Computed values

[PBEsol] Rb2RhCo2S4 (space group Fmmm) (remark: doubtful): reciprocal of the direction-averaged inverse hole effective mass = 3.591 m₀
[SG4] Hf2NiGe2 (space group C2/m), (010) surface, 5.9 Å film: density of states N(E) averaged over approximately E_F ± 0.2 eV = 0.854 states/eV per atom
[PET-OMat-S (machine-learned potential)] Hf8Al3GaN4 (space group R-3m): incompressibility = 145 GPa
[PBEsol] ordered In0.25Ga0.75Se0.875S0.125, Br_Se defect (site 1 of 7) in a sheet, site fraction 1/14: substitution energy E_sub = 1.0 eV
[r2SCAN] Ag5Au5Ba2 (space group Pmmm, no. 47): a-axis lattice constant = 4.575 Å, length of lattice vector b = 5.760 Å, c-axis lattice parameter = 10.22 Å
[PBEsol] TiTl2LiCl6, (10-10)-oriented film, thickness ≈ 12 Å, indices referred to the ordered cell: a-axis lattice constant = 5.977 Å, length of lattice vector b = 6.866 Å, average nearest-neighbor distance ⟨d_NN⟩ = 2.545 Å, vertical height h between the lowest and highest atoms = 9.819 Å
[HSE06] BiSnNi (space group R-3m, no. 166): calculated band gap E_g = 0.0 eV
[r²SCAN+D3(BJ)] YFBr2 (space group P63/mmc, no. 194), ultrathin sheet, 1-layer-thick film: calculated band gap E_g = 4.5 eV
[HSE06] Ag2BeGeS4 (space group I-4, no. 82), In_Ge defect, site fraction 1/4 (remark: doubtful: it includes the strain energy of another functional's geometry): substitution energy E_sub = 0.8 eV
[r2SCAN] HfLu3N4 (space group Cmmm, no. 65): density of states N(E) averaged over approximately E_F ± 0.4 eV = 0.141 states/eV per atom
[WC] (11-20) VMnKF6 surface (space group P312, no. 149), d_slab = 8.2 Å: maximum site-projected spin moment = 4.603 μ_B
[LDA] GeSi6C (space group Amm2, no. 38), P_Si defect (next to 1 C), site fraction 1/24 (remark: doubtful: it includes the strain energy of another functional's geometry): substitution energy E_sub = 0.2 eV
[HSE06] (110) ordered InSe0.5S0.5 surface (space group Pmn21, no. 31), d_slab = 7.6 Å: average nearest-neighbor distance ⟨d_NN⟩ = 2.538 Å, slab thickness between the outermost nuclei = 6.832 Å, closest atom–atom distance = 2.459 Å
[HSE06] (101) RhFeTi4 surface (space group P4/mmm, no. 123), d_slab = 8.6 Å (remark: doubtful: it includes the strain energy of another functional's geometry): specific surface energy = 2.6 J m-2
[vdW-DF3-opt1] Cu3Au-type InPt3: density of states N(E) averaged over approximately E_F ± 0.4 eV = 0.712 states/eV per atom
[PBEsol] ordered Bi3CuSi0.5Ge0.5Se7 (space group P3, no. 143): ΔE_mix vs. P63 Bi3CuSiSe7 and P63 Bi3CuGeSe7 = 0.191 meV per atom